First-principles data

TiRuAs (space group P$\bar{6}$2m, hexagonal) / r2SCAN / N(E$_{F}$): 0.95 per eV per atom
LiAgSO$_{4}$ (space group I$\bar{4}$, tetragonal) / r2SCAN shifted to the HSE06 gap / refractive index n (λ → ∞): 1.59 / high-frequency dielectric constant ε$_{∞}$: 2.54 / optical constant n at 589 nm: 1.61 / zero-frequency electronic birefringence Δn(0): 0.002 / birefringence at 589 nm: 0.002 / reciprocal dispersive power: 68
C$_{24}$H$_{32}$FeN$_{2}$O$_{10}$ (space group P$\bar{1}$, triclinic) / r2SCAN+rVV10 / hole effective mass m$_{h}$* at 3° from [100]: 7.9 m₀
BaBiOsO$_{6}$ (space group P312, trigonal) / r2SCAN / Curie temperature T$_{C}$: 219 K / mean-field critical temperature: 327 K / T$_{CW}$: 327 K / total magnon bandwidth W$_{mag}$: 259 meV